Calculated properties

## YF3 (010) surface, reaction YH2* + F* + H2(g) → YH3* + HF(g) at a top Y atom (originally bonded to 8 F), 1.66 nm² cell
ωB97M-V//r2SCAN+rVV10 results
remark: not checked against measurements
reaction energy of ligand uptake: 2.36 eV

## fluorine-terminated rutile SnO2(110) at 9.3 F nm⁻², reaction Sn* + F* + Al(CH3)3(g) → Sn(CH3)* + AlF(CH3)2(g) at a top Sn atom (originally bonded to 5 O and 1 F), 1.29 nm² cell
HSE06-D3(BJ)//r2SCAN+rVV10 results
remark: not checked against measurements; a state may be metastable; sensitive to the slab's thickness
reaction energy of ligand uptake: -1.69 eV

## bare (0001) face of alpha-phase Al2O3, reaction Al(acac)2* + Hacac(g) → Al(acac)3* + H* (on O) at a top Al atom (originally bonded to 3 O), 1.37 nm² cell
ωB97M-V//r2SCAN+rVV10 results
remark: not checked against measurements; a state may be metastable; crowded by its periodic images
reaction energy of ligand uptake: -2.19 eV

## fluorinated monoclinic ZrO2(-111), with 18.0 F per nm², reaction ZrH* + F* + SiH4(g) → ZrH2* + SiH3F(g) at a top Zr atom (originally bonded to already come out onto the surface, 6.4 Å from its site, and has 6 F), in a rebuilt form of the surface, 1.33 nm² cell
rev-vdW-DF2//r2SCAN+rVV10 results
remark: not checked against measurements; includes a rearrangement of the surface; the surface has many rebuilt forms, and lower ones may exist; the surface is metastable, as it has a lower form
reaction energy of ligand uptake: 0.62 eV

## 5-fold site on the ScF3(100) surface, reaction Sc* + F* + HBr(g) → ScBr* + HF(g) at a top Sc atom (originally bonded to 5 F), 1.62 nm² cell
RPBE//r2SCAN+rVV10 results
remark: not checked against measurements
reaction energy of ligand uptake: 0.28 eV

## HfF4 in amorphous form, reaction Hf(py)* + pyridine(g) → Hf(py)2* (py = pyridine) at a top Hf atom (originally bonded to 6 F), 1.39 nm² cell
rev-vdW-DF2//r2SCAN+rVV10 results
remark: not checked against measurements; a state may be metastable; one site of one small amorphous model
reaction energy of ligand uptake: -0.84 eV

## unmodified (10-10) surface of B4-type (wurtzite) ZnO, reaction ZnCl2(PMe3)* + PMe3(g) → ZnCl2(PMe3)2* at a top Zn atom (originally bonded to 3 O), 1.34 nm² cell
HSE06-D3(BJ)//r2SCAN+rVV10 results
remark: not checked against measurements; a state may be metastable
reaction energy of ligand uptake: -1.37 eV

## Ir(111) with an adatom, reaction IrCl2* + CO(g) → IrCl2(CO)* at the added Ir atom (originally bonded to 3 Ir), 1.59 nm² cell
RPBE//r2SCAN+rVV10 results
remark: not checked against measurements; a state may be metastable
reaction energy of ligand uptake: -1.89 eV

## GaN(0001), with three Cl for every four top Ga atoms, reaction Ga* + Cl* + Hhfac(g) → Ga(hfac)* + HCl(g) at a top Ga atom (originally bonded to 3 N and 2 Cl), 1.05 nm² cell
rev-vdW-DF2//r2SCAN+rVV10 results
remark: not checked against measurements; the polar slab has an unscreened field
reaction energy of ligand uptake: 0.64 eV

## chlorinated (-111)-oriented slab of monoclinic HfO2 with 9.2 × 10¹⁴ chlorine atoms per cm², reaction Hf* + Cl* + HCOOH(g) → Hf(HCOO)* + HCl(g) at a top Hf atom (originally bonded to 4 O and 3 Cl), 1.31 nm² cell
RPBE//r2SCAN+rVV10 results
remark: not checked against measurements; a state may be metastable; includes the strain of a crowded layer; may include a rearrangement of the surface
reaction energy of ligand uptake: -2.07 eV

## α-AlF3(01-12) with one added AlF3 unit, reaction AlI* + F* + SiI4(g) → AlI2* + SiFI3(g) at the added Al atom (originally bonded to 5 F), 1.92 nm² cell
HSE06-D3(BJ)//r2SCAN+rVV10 results
remark: not checked against measurements; a state may be metastable
reaction energy of ligand uptake: 0.03 eV

## HfF4 (100) surface, reaction Hf(HCOO)2* + F* + HCOOH(g) → Hf(HCOO)3* + HF(g) at a top Hf atom (originally bonded to 6 F), 1.52 nm² cell
ωB97M-V//r2SCAN+rVV10 results
remark: not checked against measurements
reaction energy of ligand uptake: -0.59 eV